Calculations on BaAl2Te4 [P2/m] with r²SCAN with spin-orbit coupling yield a spin splitting at the valence edge in r2SCAN of 0.000 meV, a linear coefficient of the valence edge's spin splitting in r2SCAN of 0.00 eV Å, a share of Rashba's pattern in the valence edge's spins in r2SCAN of 0.00 %, a spin splitting at the conduction edge in r2SCAN of 0.000 meV and a linear coefficient of the conduction edge's spin splitting in r2SCAN of 0.00 eV Å.